A sheet of InGaSeTe in P63mc (1 layer) was studied in rVV10, where its cleavage energy equals 0.32 J/m².
Within HSE, intermetallic RuFe2Al3(110) surface in P4/mmm (d_slab = 8.2 Å) (remark: doubtful: it includes the strain energy of another functional's geometry) is found to have a surface energy of 1.54 J/m².
Te substituting for B (site 1 of 2) in Ga2AlB2As5 in Cm (1 in 12) was studied in PET-OMat-S+D3(BJ) (machine-learned potential), where its substitution energy equals 2.01 eV.
Within WC, intermetallic SrAgIn2Sn(100) surface in I4mm (d_slab = 4.6 Å) is found to have a density of states within about 0.2 eV of the Fermi level of 0.538 states/eV per atom.
Re substituting for Pb in PbO2 in Pnma (1 in 8) was studied in r²SCAN (remark: doubtful), where its substitution energy equals -4.00 eV.
A Mo(Ni) center in hexagonal perovskite NiBaO3 (1 out of 6) was studied in r²SCAN, where its lattice constant a equals 5.703 Å, its lattice constant c equals 4.851 Å, its mean distance from the doped site to its 6 nearest neighbours equals 1.932 Å and its change in volume per atom equals 3.292 %.
intermetallic V3CrRu4 in Im-3m was studied in r²SCAN, where its magnetic moment equals 0.56 μB per atom.
An As(S) center (site 1 of 5) in 15R-ZnS (1 out of 15) was studied in PET-MAD-S 1.6 (machine-learned potential), where its substitution energy equals 2.60 eV.